First-principles data

With DFT-PBEsol, we obtain for La2MnFeO6 (space group R-3) a mean atomic volume of 11 Å3/atom. With vdW-DF-C09, we obtain for YGaO3 (space group Pm-3m) a mean atomic volume of 11 Å3/atom. With r2SCAN+D3(BJ), we obtain for C12H16Cl2AuN4O2 (space group P-1) (+0.8% (001) biaxial strain) a mean atomic volume of 10 Å3/atom. With DFT-PBEsol, we obtain for InGa3PBi3 (space group Pmm2) a mean atomic volume of 30 Å3/atom.